Simulation summary

Crystal; Case; Functional; Remark; Mean energy of the second-lowest majority-spin W d level in the conduction band (above the valence band edge) [eV]; Bottom of the second-lowest majority-spin W d level in the conduction band (above the valence band edge) [eV]; Top of the second-lowest majority-spin W d level in the conduction band (above the valence band edge) [eV]; Filling of the second-lowest majority-spin W d level in the conduction band [%]; Share on W of the second-lowest majority-spin W d level in the conduction band [%]
In2O3 (Ia-3) doped with tungsten to 9.5×10²⁰ cm⁻³ (3.12% of the indium sites); neutral dopants periodically arranged on sites of symmetry 2 with 6-fold oxygen coordination, undoped lattice constants from r2SCAN, SOC omitted; HSE06 on r²SCAN geometries; "not checked against measurements; another form is close in energy, and other methods may prefer it"; 5.37; 5.37; 5.38; 0.0; 52